DFT results

Formula; System; Functional; Remark; Lower limit of log10 of the uptake rate on oxidised Cu over that on SiO2 (150 °C); Upper limit of log10 of the uptake rate on oxidised Cu over that on SiO2 (150 °C)
Cu2O(100) (native Cu oxide model, 5.6 bridging OH/nm²) vs. a-SiO2 (4.1 OH/nm²); initial uptake of dicarbonyl(methylcyclopentadienyl)(nitrosyl)molybdenum with no inhibitor, gas-phase precursor at a pressure of 10 Pa; transition-state theory on optB88-vdW//r2SCAN+rVV10 (no better than guessing on published processes); "r2SCAN+rVV10 missed its lab check on sticking probabilities; first steps on ideal surfaces, not a film's selectivity; one patch of a glass that a learned potential made; the limits are for a further step that takes 1 s or no time; the slab has a lower form; this approach missed its lab check on selectivity"; -9.2; 1.9